Simulation summary

reaction Mo(CH2CHCH2)Cp(CO)* → Mo(CH2CHCH2)(Cp)* + CO* on Mo(321) / harmonic transition-state theory on rev-vdW-DF2 (remark: this method missed its lab check on barriers; an adsorbate's ring lies on the surface, and has nearly left its metal; the barrier may be too low, as DFT didn't follow the whole path) / lg(k_fwd/s⁻¹) at 200 °C: 5.7 / lg(k_fwd/s⁻¹) at 300 °C: 7.0 / lg(k_fwd/s⁻¹) at 400 °C: 8.0